Computed values

According to r2SCAN meta-GGA, Ga$_3$La$_2$Ni$_5$ [Ibam, #72] has a formation energy from the elements of -0.45 eV per atom.
According to r2SCAN+rVV10, Fr2AgCl7 [I4/mmm] has a formation energy from the elements of -1.23 eV per atom.
At the r2SCAN+rVV10 level, Br$_6$CaKTm [P-31c, #163] shows a formation energy from the elements of -2.16 eV per atom.
At the r2SCAN+rVV10 level, SnTeY$_2$ [R-3m, #166] shows a formation energy from the elements of -1.29 eV per atom.
According to r2SCAN meta-GGA, KSn(CO3)(PO4) [P21] has a formation energy from the elements of -2.01 eV per atom.
According to r2SCAN meta-GGA, Ge$_2$IrY$_6$ [P-62m, #189] has a formation energy from the elements of -0.75 eV per atom.
At the r2SCAN meta-GGA level, AgFe$_3$Pd$_{12}$ [P4/mmm, #123] shows a formation energy from the elements of -0.13 eV per atom.
At the r2SCAN+rVV10 level, AsSe$_2$Zr$_2$ [R-3m, #166] shows a formation energy from the elements of -1.46 eV per atom.
At the r2SCAN+rVV10 level, BiBr$_6$CaNa [P-31c, #163] shows a formation energy from the elements of -1.52 eV per atom.
At the r2SCAN meta-GGA level, BaTiO3 [P63/mmc] shows a formation energy from the elements of -3.38 eV per atom. Experiment gives BaTiO3 (P4mm) a formation enthalpy of -394.8 kcal/mol.
According to r2SCAN+rVV10, Br$_5$RbTl$_2$Zn [I4/mcm, #140] has a formation energy from the elements of -1.24 eV per atom.
At the r2SCAN meta-GGA level, Gd3NiAlS7 [P63] shows a formation energy from the elements of -1.84 eV per atom.